Computed values

1. RhEuNaH6 (space group #216): r²SCAN saturation magnetisation μ_0M_s 0.83 T, spin polarization ratio at the Fermi level 87 %
2. Pb3Se2O6I2 (space group #15): HSE theoretical energy band gap 3.67 eV
3. C4H5EuN2O7S (space group P21/c): r2SCAN+rVV10 elastic modulus c11 64.2 GPa, elastic modulus c12 9.5 GPa, elastic modulus c13 20.0 GPa, elastic modulus c22 95.8 GPa, elastic modulus c23 18.2 GPa, elastic modulus c33 85.8 GPa
4. VTiS4 (space group #12): r2SCAN+rVV10 R at λ = 450 nm 27 %, R at λ = 550 nm 43 %, R at λ = 633 nm 43 %, R at λ = 650 nm 42 %
5. Sn3Cu2Y2 (space group #63): r²SCAN per-atom electron population of the occupied Y(4d) states 2.2, centroid of the occupied Y 4d PDOS (EF = 0) -2.55 eV, per-atom electron population of the occupied Cu(3d) states 9.7, centroid of the occupied Cu 3d PDOS (EF = 0) -3.56 eV, per-atom electron population of the occupied Sn(5s) states 1.4, centroid of the occupied Sn 5s PDOS (EF = 0) -8.10 eV
6. AgLaSrSe2S (space group #63): r2SCAN+rVV10 elastic modulus c44 12.2 GPa, elastic modulus c55 28.6 GPa, elastic modulus c66 35.1 GPa
7. ordered Mn3Ge0.5Si0.5 (space group #123): r²SCAN magnetic moment at the Ge site -0.08 Bohr magnetons, magnetic moment at the Si site -0.09 Bohr magnetons
8. Mn6O5F7 (space group #5): r2SCAN+U elastic modulus c46 9.9 GPa
9. PtPdHf (space group #164): r²SCAN maximum ρλ over the transport axes 11.1 ×10⁻¹⁶ Ω m²
10. Mo2MnBaO8 (space group #148): r2SCAN+U average volume of barium atoms by Bader partitioning 24.7 Å3, average volume of manganese atoms by Bader partitioning 9.7 Å3, average volume of molybdenum atoms by Bader partitioning 10.7 Å3, average volume of oxygen atoms by Bader partitioning 15.2 Å3
11. TlAgCa2Cl6 (space group R3): r2SCAN+rVV10 per-atom electron population of the occupied Tl(6s) states 2.0, thallium 6s band centre (filled states only, valence band top at zero) -3.08 eV, per-atom electron population of the occupied Tl(6p) states 0.8, per-atom electron population of the occupied Ag(4d) states 9.9, silver 4d band centre (filled states only, valence band top at zero) -1.19 eV, per-atom electron population of the occupied Cl(3p) states 5.7
12. Sn2Cu3Ca (space group #12): r²SCAN Re(ε) at 633 nm -2.6, imaginary part of the relative permittivity at 633 nm 13
13. W2MnYO8 (space group #2): r2SCAN+U maximum integrated spin magnetization within an atomic sphere 4.14 Bohr magnetons
14. Sn3SrBr8 (space group #166): r2SCAN+rVV10 ∂Eg/∂p -64.8 meV/GPa, theoretical band-gap deformation potential dE_g/d ln V 1.03 eV, theoretical logarithmic volume derivative of the minimum direct bandgap 2.35 eV, bulk modulus 16.0 GPa
15. In2Ni9V (space group #123): r²SCAN normalized volume derivative of the magnetic moment, (V/M)(dM/dV) 2.22, bulk modulus 192 GPa
16. In2PaBr6 (space group P21/c): HSE theoretical energy band gap 3.18 eV
17. Pu4LiO12 (space group #2): r2SCAN+U formation energy per atom -2.59 eV per atom
18. Pt2YCaP2 (space group #164): r²SCAN volume per atom 19.5 Å³ per atom
19. YNi5Sn2 (space group Immm): r²SCAN density of electronic states at εF 0.81 per eV per atom
20. AlGa6Mg3 (space group #71): r²SCAN interband part of Im ε(ω) at a photon energy of 0.5 eV 124, interband part of Im ε(ω) at a photon energy of 0.75 eV 115, interband part of Im ε(ω) at a photon energy of 1 eV 85, interband part of Im ε(ω) at a photon energy of 1.25 eV 55, interband part of Im ε(ω) at a photon energy of 1.5 eV 50, interband part of Im ε(ω) at a photon energy of 2 eV 34
21. Rh3YP2 (space group #12): r²SCAN interband part of Im ε(ω) at a photon energy of 0.5 eV 44, interband part of Im ε(ω) at a photon energy of 0.75 eV 31, interband part of Im ε(ω) at a photon energy of 1 eV 28, interband part of Im ε(ω) at a photon energy of 1.25 eV 26, interband part of Im ε(ω) at a photon energy of 1.5 eV 23, interband part of Im ε(ω) at a photon energy of 2 eV 23
22. Zn3Pt4Sr2Si (space group #115): r²SCAN total DOS at the Fermi energy calculated with SOC 0.44 per eV per atom
23. La2FeN3 (space group Immm): r²SCAN electron effective mass me* along the a direction 0.25 m_0, electron effective mass along c 0.57 m_0, electron m* (∥ b) 2.6 m_0
24. Au3Ca3Si (space group #12): r²SCAN per-atom electron population of the occupied Au(5d) states 9.8, centroid of the occupied Au 5d PDOS (EF = 0) -4.95 eV, per-atom electron population of the occupied Si(3p) states 3.6, centroid of the occupied Si 3p PDOS (EF = 0) -2.94 eV